Calculated properties

Compound & Space group & Case & Method & Remark & Result \\
\hline
orthorhombic Hf0.5Zr0.5O2(100) on amorphous SiO2 & - & O atom (bonded to 1 Si at 1.63 Å, 1 Zr at 2.15 Å and 1 Hf at 2.24 Å; 2.8 Å from the defect's centre; at the interface) at an O vacancy (charge -2; 0.4 Å into the orthorhombic Hf0.5Zr0.5O2 from the interface) in a stack & r2SCAN ΔSCF on HSE06 geometries & atoms' shifts narrowly missed their lab check; one small model of the interface; the alloy is an ordered stand-in & oxygen 1s binding-energy shift relative to the mean line inside defect-free orthorhombic Hf$_{0.5}$Zr$_{0.5}$O$_{2}$ -0.11 eV \\
amorphous In-Ga-Zn oxide (In:Ga:Zn = 5:1:6) & - & O atom (neighbours Zn at 2.03 Å (which has 4 O), In at 2.10 Å (5 O), In at 2.11 Å (6 O), In at 2.17 Å (6 O); 3.94 Å from the defect) at an O vacancy with one H 2.7 Å away (charge -1; as H on metal; the missing O was bonded to 1 In and 3 Zn; the metals nearest to the vacant site are Zn at 1.6 Å, Zn at 1.8 Å, In at 2.0 Å, Zn at 2.2 Å and Zn at 3.1 Å) & LAK ΔSCF on r2SCAN geometries & not checked against measurements; a learned potential made the glass; it may ionize in a larger cell; metals trap two of the electrons, and in HSE06 such forms are almost never as stable as charge +1; without the cell's charged background, about 0.2 eV higher per unit of positive charge & oxygen 1s core-level binding energy minus its mean value in the film without defects -0.13 eV \\
Mo(110), with half a layer of O in threefold hollows (2×1) & - & O atom (in C13H17HfO; bonded to C and Hf, and to Mo of the surface) of reacted Hf(MeCp)2Me(OMe) (split into C13H17HfO (on Mo and O) and CH3 (on Mo)), coverage 0.55 per nm² & PBEsol ΔSCF on r2SCAN+rVV10 geometries & not checked against measurements; other products may be lower & core-level O 1s binding-energy shift (relative to O bonded to C and Hf in gaseous Hf(MeCp)2Me(OMe), after adding the adsorbate-free surface's work function) 0.18 eV \\
monoclinic ZrO2 & P21/c & Ge on Zr's site next to Ta on Zr's site, charge +1, atom: O with 1 Ge at 1.93 Å, 1 Ta at 2.11 Å and 1 Zr at 2.22 Å, 1.9 Å from the defect & PBEsol ΔSCF on r2SCAN geometries & such values missed their lab check & O 1s binding energy shift with respect to the corresponding site in the pristine bulk 0.54 eV; ΔE$_{B}$(O 1s) relative to the perfect-crystal O site average 0.32 eV \\
hydroxylated hexagonal La2O3(0001), with 10.0 OH per nm² & - & O atom (in C6H17N2OZr; bonded to H and Zr, and to La of the surface; accepting an H bond from O) of the adsorbed product of the step O-Zr(NEtMe)3* + H2O → O-Zr(NEtMe)2(OH)* + HNEtMe (earlier: Zr(NEtMe)4 binds at O-H and loses NEtMe as HNEtMe), coverage 0.83 per nm² & HSE06 ΔSCF on r2SCAN+rVV10 geometries & its lab check passed, but had no case like this; one of several forms of this termination; the surface is metastable, as it has a lower form; the substrate's O line converged slowly; the product may have lower forms; a little less sure, as it converged slowly & oxygen 1s core-electron binding energy shift (ΔCEBE) from the same level in the substrate 3.03 eV \\
amorphous Al2O3 on bixbyite In2O3(001) & - & O atom (bonded to 3 Al at 1.73 to 1.94 Å; 2.1 Å from the defect's centre; 2.4 Å into the amorphous Al2O3 from the interface) at an O vacancy (charge +2; 1.9 Å into the amorphous Al2O3 from the interface) in a stack & HSE06 ΔSCF & atoms' shifts narrowly missed their lab check; one small model of the interface; includes a wider rearrangement of the stack; includes this model's interface dipole & core-level O 1s binding-energy shift (relative to the mean line inside the bixbyite In2O3 without the defect) 1.52 eV \\
amorphous indium-zinc oxide (2:1 In:Zn) & - & O atom (neighbours In at 2.04 Å (which has 6 O), In at 2.05 Å (5 O), In at 2.11 Å (5 O)), quenched structure 8, no defects & r2SCAN ΔSCF & not checked against measurements; a learned potential made the glass & oxygen 1s core-level binding energy minus its mean value in the film without defects -0.35 eV \\
SiO$_{2}$/GaN(1-100) & - & O atom (bonded to 1 Si at 1.61 Å and 1 Ga at 1.78 Å with an angle of 140°; 2.9 Å from the defect's centre; 1.2 Å into the amorphous SiO2 from the interface) at an N vacancy (charge +1; 0.6 Å into the GaN from the interface) in a stack & PBEsol ΔSCF on HSE06 geometries & atoms' shifts narrowly missed their lab check; one small model of the interface; atoms move off their sites & O 1s core-electron binding energy shift (ΔCEBE), zeroed at the interior average of the amorphous SiO$_{2}$ film without the defect -0.72 eV; initial-state (IS) core-level shift ΔE$_{IS}$ of O 1s, with the mean binding energy inside the defect-free amorphous SiO$_{2}$ taken as zero 0.28 eV; O 1s binding energy shift arising from final-state effects, relative to the average line inside the amorphous SiO$_{2}$ in the absence of the defect -1.00 eV \\
SiO2 on Si(001) & - & O atom (bonded to 2 Si at 1.58 to 1.68 Å with an angle of 159°; 2.6 Å from the defect's centre; 0.6 Å into the amorphous SiO2 from the interface) at a regular Si-Si bond with added F (charge +1; 0.2 Å into the amorphous SiO2 from the interface) in a stack & PBEsol ΔSCF on HSE06 geometries & atoms' shifts narrowly missed their lab check; one small model of the interface & O 1s core-electron binding energy shift (ΔCEBE), zeroed at the interior average of the amorphous SiO$_{2}$ film without the defect 0.29 eV; initial-state (IS) core-level shift ΔE$_{IS}$ of O 1s, with the mean binding energy inside the defect-free amorphous SiO$_{2}$ taken as zero 1.18 eV; O 1s binding energy shift arising from final-state effects, relative to the average line inside the amorphous SiO$_{2}$ in the absence of the defect -0.89 eV \\
am-Ga$_{2}$O$_{3}$ & - & O atom (of a hydroxyl; neighbours Ga at 1.88 Å (which has 4 O), Ga at 1.96 Å (6 O); H at 0.978 Å; 0.98 Å from the defect) at interstitial H (charge +1; as a hydroxyl; nearest metals Ga at 2.4 Å, Ga at 2.5 Å, Ga at 2.5 Å, Ga at 2.6 Å and Ga at 3.0 Å) & LAK ΔSCF on r2SCAN geometries & a learned potential made the glass; without the cell's charged background, about 0.2 eV higher per unit of positive charge & oxygen 1s core-level binding energy minus its mean value in the film without defects 1.42 eV \\
(101) surface of α-cristobalite SiO$_{2}$ with a single-silanol density of 4.9 nm⁻² & - & O atom (in C2H7O3Si; bonded to 2 O) of the adsorbed product of the step O-SiHMe2* + O3 → O-SiMe2(OOOH)* (earlier: SiH2Me2 binds at O-H and loses H as H2), surface coverage 0.61 nm⁻² & r2SCAN ΔSCF on r2SCAN+rVV10 geometries & not checked against measurements; the product may have lower forms; less sure, as electrons probably drifted into a level that the hole pulls down & ΔBE O 1s (ref. O bonded to 2 O in gas-phase O$_{3}$) -6.60 eV; final-state (screening) contribution to the O 1s core-level binding-energy shift relative to O bonded to 2 O in gaseous O$_{3}$ -1.93 eV \\
m-phase HfO$_{2}$(001) on an amorphous SiO$_{2}$ layer & - & O atom (bonded to 4 Hf at 2.08 to 2.25 Å; 2.6 Å from the defect's centre; 5.1 Å into the monoclinic HfO2 from the interface) at an O vacancy (charge -2; 5.9 Å into the monoclinic HfO2 from the interface) in a stack & HSE06 ΔSCF & atoms' shifts narrowly missed their lab check; one small model of the interface & O 1s XPS peak shift on the binding-energy scale, measured from the mean position inside the defect-free monoclinic-phase HfO$_{2}$ -0.14 eV \\